Calculated properties

Task: estimate the PBEsol at r2SCAN's lattice result for a pair made of a N atom occupying an O lattice site and a Zr atom occupying a La lattice site in hexagonal lanthanum oxide (q = -2, 6-coordinate O site, point group Cs).
Answer: d(N–Zr) at the defect 2.079 Å